{"compound": "Au(111) with a terrace Br density of 0.9 per nm²", "system": "etch step *AuBr + *Br → AuBr2(g) (the Au is an adatom, and takes Br from the terrace), 1.16 nm² supercell", "method": "rev-vdW-DF2//r2SCAN+rVV10", "remark": "not checked against measurements; its electronic state is in doubt; the open-shell product is less sure", "ΔE to the separated products [eV]": 2.15, "energy change on desorption of the gaseous product [eV]": 2.51}
{"compound": "molybdenum (Mo)", "space_group": "Im-3m", "system": "oxygen displaced off-center from the molybdenum lattice site", "method": "DFT-r2SCAN", "ΔV_rel, 216-site supercell [Å^3]": -3.1, "separation between the defect atom and its nearest Mo neighbour [Å]": 2.03, "off-centre displacement of the O defect atom from its site [Å]": 1.30, "Q_Bader(O), defect atom [e]": -1.20}
{"compound": "Mo3Al", "space_group": "Pm-3n", "system": "Mo_i defect", "method": "PBEsol + defect scattering theory", "remark": "not checked against measurements", "residual resistivity increase per at.% of defects, dilute limit [μΩ cm per at.%]": 74.8}
{"compound": "polar orthorhombic (Pca21) ZrO2 with Gd on 12.5% of the cation sites and compensating vacancies on 3.12% of the O sites", "system": "ε_biax = +2%, (111) film, one Zr28Gd4O62 SQS, monodomain, axes: 1 long, 3 along P (P = 0 in fluorite)", "method": "DFT-PBEsol", "remark": "not checked against measurements; the polar phase is strongly distorted; a more distorted form of the stress-free polar phase is lower; functionals disagree widely", "piezoelectric constant e33 [C/m²]": -0.70}
{"compound": "Ru thermal ALD process RuH2(PF3)4/1,3-cyclohexadiene on Ru(0001)", "system": "doses: 10 Pa for 2 s then 100 Pa for 10 s, with 5 s purges, chd: 1,3-cyclohexadiene", "method": "a mean-field microkinetic model on RPBE//rev-vdW-DF2 (worse than guessing on published processes)", "remark": "this model missed its lab check; no growth of Ru, with solid C favoured; that may be false, as this functional puts deposition too far uphill", "net GPC (Ru, 200 °C) [atoms/nm²]": 0.00, "net GPC (Ru, 300 °C) [atoms/nm²]": 0.00, "net GPC (Ru, 400 °C) [atoms/nm²]": 0.00}
{"compound": "CaAu4Cd2", "space_group": "I4/mmm", "system": "r2SCAN-optimized geometry", "method": "r2SCAN + Boltzmann transport with a constant mean free path", "remark": "this method missed its lab check; the bands' parts of the mean Hall coefficient nearly cancel, so unequal scattering could change even its sign", "Hall carrier density at 295 K from the absolute value of the average Hall coefficient [×10²² cm⁻³]": 13.6, "Hall-effect mobility at 295 K per nm of carrier mean free path [cm² V⁻¹ s⁻¹]": 0.290}
{"compound": "a-SiO2 with a surface OH coverage of 4.1 per nm²", "system": "tetrakis(dimethylamido)hafnium adsorbed on a full inhibitor layer of tris(dimethylamino)(methyl)silane (bound by SiMe(NMe2)3 + H* → SiC5H15N2* + C2H7N; 1.4 per nm²), less one molecule per cell,, 1.45 nm² surface unit cell, gas-phase pressure of 10 Pa", "method": "transition-state theory on rev-vdW-DF2//r2SCAN+rVV10", "remark": "not checked against measurements; one patch of a glass that a learned potential made; the slab has a lower form; with estimated vibrations", "log10 of the equilibrium fractional coverage by the intact molecule at 250 °C, ignoring reactions": -5.2}
{"compound": "gas-phase dissociation HfH(NMe2)2⁺ → Hf(NMe2)2⁺ + H", "method": "ωB97M-V//ωB97X-D3(BJ)", "remark": "not checked against measurements", "ΔE of dissociation at 0 K [eV]": 3.10}
{"compound": "germanium (Ge)", "system": "P_Ge–As_Ge center, ground-state configuration in each charge state", "method": "DD-r2SCAN", "remark": "the pair may not be bound", "elastic dipole P at charge +2, Fermi level at the valence band maximum, with Pij = P δij (positive for expansion of the host) [eV]": 0.6}
{"compound": "thermal ALD of rhodium on Rh(111) from (1,5-cyclooctadiene)(cyclopentadienyl)rhodium and H2O2", "system": "doses: 10 Pa for 2 s then 100 Pa for 10 s, with 5 s purges, cod: 1,5-cyclooctadiene", "method": "a mean-field microkinetic model on rev-vdW-DF2 (worse than guessing on published processes)", "remark": "this model missed its lab check; the model has no sink for the precursor's carbon, so any that stays limits growth; self-limited growth, with solid C favoured; the cycles swing, perhaps falsely, and their mean is taken", "net GPC (Rh, 200 °C) [atoms/nm²]": 0.87}
{"compound": "the reaction AlHI2* → AlI2* + H* on Al-terminated Al3Ti(110)", "method": "RPBE//rev-vdW-DF2", "activation energy from the adsorbed reactant [eV]": 0.39, "TS energy vs. gas-phase reactant [eV]": -1.13}
{"compound": "the reaction CH3O* → HCHO* + H* on Mo/N-terminated β-Mo2N(001)", "method": "harmonic transition-state theory on optB88-vdW//rev-vdW-DF2", "remark": "the same calculation in rev-vdW-DF2 missed its lab check on barriers", "lg(k_fwd/s⁻¹) at 200 °C": 4.9, "lg(k_fwd/s⁻¹) at 300 °C": 6.1, "lg(k_fwd/s⁻¹) at 400 °C": 7.0, "log10 of the reverse rate constant in s⁻¹ at 300 °C, per site at unit coverages": 3.2}
{"compound": "polar orthorhombic (Pca21) HfO2 with In on 12.5% of the cation sites and Ta on 12.5% of the cation sites", "system": "stress-free, one quasi-random Hf24In4Ta4O64 cell, single domain, axis 1 the long one and 3 along the polarization as counted from fluorite", "method": "DFT (LDA)", "remark": "not checked against measurements", "stiffness matrix element C44 [GPa]": 92, "stiffness matrix element C55 [GPa]": 92, "stiffness matrix element C66 [GPa]": 132}
{"compound": "Na–Ir pair (neutral atoms, isolated)", "system": "different orbitals for different spins, lowest state found", "method": "scalar-relativistic r2SCAN", "expectation value of S² at a separation of 0.6 Å": 0.00, "expectation value of S² at a separation of 0.7 Å": 1.98, "expectation value of S² at a separation of 0.8 Å": 1.92, "expectation value of S² at a separation of 0.9 Å": 0.69, "expectation value of S² at a separation of 1 Å": 0.00, "expectation value of S² at a separation of 1.1 Å": 0.00}
{"compound": "amorphous In-Zn oxide (In:Zn = 1:5)", "system": "O atom (bonded to 4 Zn at 1.92 to 2.06 Å) (the higher in coupling of 2 such), defect-free, quenched sample 1", "method": "DFT-r2SCAN", "remark": "such values missed their lab check; a learned potential made the glass", "NQCC C_Q for ¹⁷O [MHz]": 1.50, "quadrupole asymmetry parameter η": 0.21}
{"compound": "gaseous Co(tBu-dad)2", "system": "tBu-dad: 1,4-di-tert-butyl-1,4-diazabutadiene", "method": "PBE0-D3(BJ)", "energy of the broken-symmetry quartet relative to the doublet [kJ/mol]": 28.1}
{"compound": "gaseous CF2CFCF2⁻", "system": "singlet, anion of: pentafluoroallyl radical", "method": "ωB97X-D3(BJ)", "shortest carbon–fluorine bond length [Å]": 1.334, "max. C-F bond distance [Å]": 1.434, "shortest carbon–carbon bond length [Å]": 1.330, "largest bonded C–C distance [Å]": 1.479}
{"compound": "gas-phase dissociative ionization e⁻ + WCl5(OMe2) → WCl5⁺ + Me2O + 2 e⁻", "method": "ωB97M-V//ωB97X-D3(BJ)", "remark": "not checked against measurements; far from the other functionals", "thermodynamic threshold energy at 0 K [eV]": 9.67}
{"compound": "Pca2_1 Hf0.5Zr0.5O2 (001) slab in vacuum (6 cation layers)", "system": "polar axis c, Hf and Zr in alternate planes, with 1 × (O²⁻ added on the positive face and O²⁻ taken off on the negative face) per 26 Å² cell, faces named by its polarization as cut", "method": "r2SCAN+rVV10", "remark": "not checked against measurements; the film left that phase as it relaxed, and what it became depends on the search", "average bond length in cation layer 1 from the positive polar surface [Å]": 2.062, "average bond length in cation layer 2 from the positive polar surface [Å]": 2.122, "average bond length in cation layer 3 from the positive polar surface [Å]": 2.128, "average bond length in cation layer 4 from the positive polar surface [Å]": 2.128, "average bond length in cation layer 5 from the positive polar surface [Å]": 2.122, "average bond length in cation layer 6 from the positive polar surface [Å]": 2.062}
{"compound": "the reaction Al(CH3)2Cl* → Al(CH3)2* + Cl* on Al-terminated θ-CuAl2(001) precovered with 6.8 CH3 per nm²", "system": "1.46 nm² cell", "method": "r2SCAN+rVV10//rev-vdW-DF2", "remark": "this method puts whole depositions too far uphill; the surface itself rearranges; the layer rearranges into a higher form than its reference, and a lower one may exist", "reaction energy with each species adsorbed separately [eV]": 0.32}
{"compound": "reaction MoF5* + SiH3* → MoF4* + SiH3F* on Si-terminated hexagonal MoSi2(10-11)", "method": "optB88-vdW//rev-vdW-DF2", "remark": "the same calculation in rev-vdW-DF2 missed its lab check; the surface itself rearranges; the barrier may be too low, as DFT didn't follow the whole path", "activation energy Ea (reference: reactants adsorbed separately) [eV]": 0.91}
{"compound": "Zr5SiSb3", "space_group": "P6_3/mcm", "system": "r2SCAN-optimized geometry", "method": "r2SCAN + Boltzmann transport with a constant relaxation time", "remark": "this method missed its lab check on Hall coefficients for a constant mean free path", "ordinary Hall effect (OHE) coefficient in a weak a-axis magnetic field at 295 K (negative for electrons) [×10⁻¹⁰ m³/C]": -29.1, "RH (ordinary, B → 0, B ∥ c, T = 295 K, negative if electron-like) [×10⁻¹⁰ m³/C]": -15.1, "ordinary Hall coefficient R0 in the weak-field limit at 295 K, averaged over directions (negative for electron-like carriers) [×10⁻¹⁰ m³/C]": -24.4}
{"compound": "the gas-phase reaction Nb(OiPr)5 → Nb(OiPr)4 + OiPr", "method": "ωB97M(2)//PBE0-D3(BJ)", "remark": "not checked against measurements", "BDE at 298 K [kJ mol⁻¹]": 399.7}
{"compound": "oxygen interstitial (O_i) in amorphous In-Ga oxide with In:Ga = 1:2", "system": "O_a–O_b peroxo species when q = 0, r(O_a–Ga) = 1.97, 1.99 Å, r(O_b–Ga) = 2.13 Å, r(O_b–In) = 2.23 Å", "method": "DFT-r2SCAN", "remark": "a learned potential made the glass; not checked against measurements, and a related check on crystals missed; one site in one model", "E(0/2−) - E_VBM [eV]": 1.00}